Task: estimate the PET-OMAD-S+D3(BJ) (machine-learned potential) result for SnGe5C6 (space group P31m, trigonal).
Answer: Voigt–Reuss–Hill shear modulus 131.8 GPa, Young's modulus (Voigt–Reuss–Hill average) 315.9 GPa, highest zone-center phonon frequency of the computed cell 758.9 cm^-1, excess enthalpy over a mechanical mixture of P63mc SnC and P63mc GeC 19.36 meV per atom, ν_H 0.199 and Vickers hardness (empirical model) 19.90 GPa

Task: estimate the PET-OMAD-S (machine-learned potential) result for yttrium scandium indium nitride (YSc2InN4) (space group I4/mmm, tetragonal).
Answer: Voigt–Reuss–Hill shear modulus 116.7 GPa, Young's modulus (Voigt–Reuss–Hill average) 288.6 GPa, c11 333.0 GPa, c12 91.00 GPa, c13 114.9 GPa and c33 337.9 GPa

Q: What does MACE-MPA-0 (machine-learned potential) give for Zn4Si3GeN8 (space group P1, triclinic)?
A: The Voigt–Reuss–Hill shear modulus is 105.4 GPa, the Young's modulus (Voigt–Reuss–Hill average) is 265.8 GPa, the highest zone-center phonon frequency of the computed cell is 883.7 cm^-1, the excess enthalpy over a mechanical mixture of Pna21 ZnGeN2 and Pna21 ZnSiN2 is 3.812 meV per atom, the ν_H is 0.261 and the longitudinal acoustic velocity (polycrystalline average) is 8.044 km s⁻¹.

Task: estimate the PBE result for Si.
Answer: Voigt–Reuss–Hill shear modulus 65.38 GPa, Young's modulus (Voigt–Reuss–Hill average) 157.2 GPa, c11 155.4 GPa, c12 54.22 GPa, c44 77.64 GPa and ν_H 0.202
In experiments on it, the shear modulus is 68.9 GPa, the Young's modulus is 169 GPa (along cantilever length), the C11 is 167.4 GPa (single crystal, 298 K), the C12 is 64 GPa (cubic, single crystal, 298 K, adiabatic), the C44 is 79.62 GPa (diamond, 298 K, p-type, 410 ohm cm, ultrasound) and the Poisson's ratio is 0.23 (substrate).